r2SCAN gives Sr2TaVO6 [I4/m, no. 87] a magnetic moment of 0.00 μB/atom.
r2SCAN+rVV10 predicts that CuAl5 [P4/mmm, no. 123] has a magnetic moment of 0.00 μB/atom.
r2SCANh gives Sr24W7SbO48 [P-1, no. 2] (remark: the magnetic order is undecided) a magnetic moment of 0.01 μB/atom.
r2SCAN gives DyTh2 [P-3m1] (remark: 4f moments left out) a magnetic moment of 0.00 μB/atom.
PBEsol gives Ca2Pd4As3 [I-4m2, no. 119] a magnetic moment of 0.00 μB/atom.
r2SCAN gives MnCo8 [I4/mmm] a magnetic moment of 2.00 μB/atom.
r2SCAN predicts that rhombohedral molybdenum diselenide has a magnetic moment of 0.00 μB/atom.
PBEsol predicts that In2Ti5N3 [R-3m] has a magnetic moment of 0.00 μB/atom.